First-principles data

AlGa3N4 (#160), +1.6% uniaxial strain along [11-20] by GFN1-xTB (tight binding) -> lowest zone-center optical phonon frequency (negative if imaginary) 74.21 cm^-1
AuGaSe2 (#84), +2% biaxial strain in the (110) plane by r2SCAN -> lowest zone-center optical phonon frequency (negative if imaginary) 43.21 cm^-1